La2Zn2N3 (space group No. 12) by r2SCAN -> unscreened Drude plasma frequency ħω_p 2.85 eV, smallest principal value of unscreened ħω_p 1.43 eV, first (lowest) plasmon energy 12.47 eV, interband threshold energy E_ib 1.11 eV, solar-weighted absorptance of an optically thick sample 68 %, luminous transmittance T_lum for a 10 nm thin film 60 %
LaFeSi (space group No. 62) by r2SCAN -> nearest-neighbour bond length d(Fe–Si) 2.51 Å, nearest-neighbour bond length d(La–Fe) 2.98 Å
SrGa4Al3 (space group No. 123) by r2SCAN -> elastic shear modulus 27.7 GPa, tensile modulus 72.0 GPa, lateral contraction ratio ν 0.30, mass per unit volume 4.46 g/cm3, inverse volume compressibility 60.2 GPa, universal elastic anisotropy (A_U) 1.4
Ca2Sc2Si2O (space group No. 139) by r2SCAN -> lightness in the CIE L*a*b* color space 68, CIELAB red-green coordinate a* 3, CIE 1976 b* coordinate -7, CIELAB chroma C* 8
Y6SbTe2Se3 (space group No. 12) by r2SCAN+rVV10 -> plasma frequency 3.35 eV, v_F,rms 5.29 ×10⁵ m/s, ρ·λ 24.8 ×10⁻¹⁶ Ω m², minimum unscreened plasma frequency 2.58 eV, ω_p,max 3.68 eV, product of resistivity and electron mean free path along the most favourable axis 20.6 ×10⁻¹⁶ Ω m²
C7H7Cl2NO2S (space group No. 2) by r2SCAN+SOC -> spin splitting ΔE_VB 0.00 meV, linear-in-k valence-band spin-splitting parameter 0.00 eV Å, conduction-band spin splitting 0.00 meV, spin-splitting coefficient α_CB 0.00 eV Å
La2Mg3Sn2 (space group No. 12) by r2SCAN -> mean atomic volume 27.6 Å^3/atom
Hf4CoNi (space group No. 97) by r2SCAN -> DOS at E_F 0.64 per eV per atom